Computed values

- Ca$_3$Mg (Cmcm, orthorhombic), +1.5% uniaxial strain along [001]: r2SCAN meta-GGA longest Ca bond length in the first coordination shell 4.260 Å, strain averaged over the two transverse directions -0.653 %
- Y4CaSrO8 (Amm2, No. 38), (001) in-plane biaxial strain of +1.2%: r2SCAN meta-GGA longest Ca bond length in the first coordination shell 2.314 Å, ε$_⊥$ (normal to the (001) plane) -0.841 %
- Ca$_4$FeNi$_2$C$_5$ (C2/m, monoclinic), +3% biaxial strain in the (001) plane: DFT (PBEsol) (remark: not the ground state) longest Ca bond length in the first coordination shell 3.268 Å, ε$_⊥$ (normal to the (001) plane) -3.282 %
- CaCuO$_2$ (Cmmm, orthorhombic), at 12 GPa: r2SCAN meta-GGA longest Ca bond length in the first coordination shell 2.449 Å, ΔV/V -7.904 %
- Ca4AgSnN2 (Amm2), +2.4% uniaxial strain along [001]: r2SCAN meta-GGA longest Ca bond length in the first coordination shell 2.510 Å, strain averaged over the two transverse directions -0.521 %
- Ca$_3$TaO$_6$ (C2/m, monoclinic), +3% biaxial strain in the (100) plane: r2SCAN meta-GGA longest Ca bond length in the first coordination shell 2.434 Å, ε$_⊥$ (normal to the (100) plane) -2.908 %
- Ca4Bi4O8IBr3 (Cm), -0.5% biaxial strain in the (010) plane: r2SCAN meta-GGA longest Ca bond length in the first coordination shell 2.336 Å, ε$_⊥$ (normal to the (010) plane) 0.199 %
- Ca$_2$La$_2$Pd$_2$CuAg (Cm, monoclinic), at 0.5 GPa: r2SCAN meta-GGA longest Ca bond length in the first coordination shell 3.169 Å, ΔV/V -0.941 %
- CaLaIrZn (Amm2, orthorhombic), -0.75% uniaxial strain along [001]: r2SCAN meta-GGA longest Ca bond length in the first coordination shell 3.222 Å, strain averaged over the two transverse directions 0.205 %
- CaSnCl$_4$ (C2/m, monoclinic), +1.2% biaxial strain in the (100) plane: r²SCAN+rVV10 longest Ca bond length in the first coordination shell 2.767 Å, ε$_⊥$ (normal to the (100) plane) -1.488 %
- CaAg$_2$ (Imma, orthorhombic): r2SCAN meta-GGA longest Ca bond length in the first coordination shell 4.048 Å
- Ca2MnS3 (C2/m), at 2 GPa: DFT (PBEsol) longest Ca bond length in the first coordination shell 2.763 Å, ΔV/V -2.731 %